[DFT-r2SCAN] monoclinic Nb₂W₂CN₃ (space group Pm, No. 6): E_form = -0.8 eV per atom